{"formula": "amorphous InGaZnO4", "case": "O atom (neighbours Zn at 1.92 Å (which has 4 O), Zn at 2.03 Å (4 O), In at 2.17 Å (6 O), In at 2.23 Å (6 O); 2.58 Å from the defect) at an O vacancy holding one H (charge +1; as H on metal; the missing O was bonded to 1 Ga and 2 Zn; nearest metals Ga at 1.7 Å, Zn at 2.2 Å, Zn at 2.3 Å, Ga at 3.2 Å and Ga at 3.4 Å)", "xc": "r2SCAN meta-GGA", "remark": "such values missed their lab check; a learned potential made the glass", "¹⁷O C_Q [MHz]": 2.31, "asymmetry parameter of the nuclear quadrupole interaction": 0.25}
{"formula": "the reaction Ru(Me-amd)2(CO)2* → Ru(CH3NC(CH3)NCH2)(Me-amd)(CO)2* + H* on Ru/Si-terminated CsCl-type RuSi(110)", "case": "Me-amd: N,N'-dimethylacetamidinate", "xc": "rev-vdW-DF2", "remark": "this method missed its lab check; no saddle, and the path may rise further", "maximum energy along the proposed reaction path, relative to the adsorbed reactant [eV]": 0.58, "maximum energy along the proposed reaction path, relative to the gas-phase reactant [eV]": -0.40}